Computed values

Calculations on the initial uptake of bis(ethylcyclopentadienyl)ruthenium after the inhibitor aniline (100 Pa; a full layer wherever it stays) on pristine Cu(111) against a methylated amorphous SiO2 model of SiOCH bearing 2.8 Si-CH3 and 1.4 OH groups per nm² (precursor partial pressure 10 Pa) with transition-state theory on r2SCAN+rVV10 (no better than guessing on published processes) (remark: this method missed its lab check on sticking probabilities; first steps on ideal surfaces, not a film's selectivity; one patch of a glass that a learned potential made; the limits are for a further step that takes 1 s or no time; the slab may have a lower form; this approach missed its lab check on selectivity; uptake on Cu(111) is rough; uptake on SiOCH is rough) yield a lower estimate of log10 of the relative uptake rate, Cu(111) vs. SiOCH, at T = 150 °C of -25.1, a lower estimate of log10 of the relative uptake rate, Cu(111) vs. SiOCH, at T = 250 °C of -17.8, an upper limit of log10 of the uptake rate on Cu(111) over that on SiOCH at 150 °C of -15.4 and an upper limit of log10 of the uptake rate on Cu(111) over that on SiOCH at 250 °C of -13.1.